alpha-Sn (Fd-3m) was studied in RPBE, where its DOS within ~0.2 eV of E<sub>F</sub> equals 0.081 states/eV per atom. Nb<sub>2</sub>CN (P4/mmm) (sheared by +3% between the [001] and [110] axes) was studied in PBE (remark: doubtful: the differences between the cells may be largely numerical noise or rounding), where its DOS within ~0.2 eV of E<sub>F</sub> equals 0.455 states/eV per atom. Within PBE, austenite (iron) (remark: not the ground state) is found to have a DOS within ~0.2 eV of E<sub>F</sub> of 1.479 states/eV per atom, a mean carrier speed at the Fermi energy of 3.750 10⁵ m/s, a spin polarization around the Fermi energy of 15.55 %, a polycrystalline shear modulus in the Voigt-Reuss-Hill approximation of 138.7 GPa, a VRH Young's modulus of 340.9 GPa and an elastic stiffness coefficient c<sub>11</sub> of 333.7 GPa. Experimentally, it has a Young's modulus of 120 GPa (austenite (fcc), 1185 K, dynamic technique) and a C11 of 154 GPa (fcc, 1428 K). Experimentally, Fe (α, bcc, Im-3m) has a shear modulus of 84 GPa. Within PBEsol, CoCdO<sub>2</sub> (Pmc2<sub>1</sub>) (remark: doubtful) is found to have a DOS within ~0.2 eV of E<sub>F</sub> of 0.415 states/eV per atom. Within LDA, Sn<sub>3</sub>CuO<sub>4</sub> (P4mm) is found to have a DOS within ~0.2 eV of E<sub>F</sub> of 0.221 states/eV per atom. Al<sub>4</sub>CoRh<sub>2</sub>Ru (P4mm) (ε<sub>biax</sub> = -2.25% in the (001) plane) was studied in WC, where its DOS within ~0.2 eV of E<sub>F</sub> equals 0.282 states/eV per atom. AlW (P4/mmm) was studied in optB88-vdW, where its DOS within ~0.2 eV of E<sub>F</sub> equals 0.555 states/eV per atom and its mean carrier speed at the Fermi energy equals 7.557 10⁵ m/s. beta-tungsten monoboride (Cmcm) (at 20 GPa) was studied in PBE, where its DOS within ~0.2 eV of E<sub>F</sub> equals 0.376 states/eV per atom and its mean carrier speed at the Fermi energy equals 7.068 10⁵ m/s.